Fe6GaSn in P-6m2 (↑↓↑↓ spin stacking of (0001) planes) was studied in SCAN (remark: doubtful: it includes the strain energy of another functional's geometry), where its E − EFM (reference started ferromagnetic) equals 242.8 meV per Fe atom. GeSiO4 in Cmmm was studied in r2SCANh, where its computed Eg (direct) equals 4.427 eV. YAgZnP2 in P3m1 was studied in DFT (PBE), where its harmonic mean of the directional hole effective masses equals 0.173 m_e. Within r2SCAN meta-GGA, TiMoN2 in P-6 (+1.6% (0001) biaxial strain, out-of-plane dimension fixed) is found to have a computed band gap of 0.00 eV. Within r2SCAN+rVV10, WMoS4 in P-6m2 (remark: without LO-TO splitting) is found to have an ω_max(Γ) of 471 cm-1. Within DFT (PBEsol), InGaAl4N6 in Cm (-1.6% equibiaxial strain in (100)) is found to have a strain energy of 6.386 meV per atom and an avg. in-plane stress (+ = tension) of -5.583 GPa. NaAgO in P42/mmc was studied in DFT (PBEsol), where its ΔE relative to the F-43m configuration equals -24.21 meV per atom. Within PET-OMat-S (machine-learned potential), B2 WMo in Pm-3m is found to have a formation enthalpy of -0.01 eV per atom.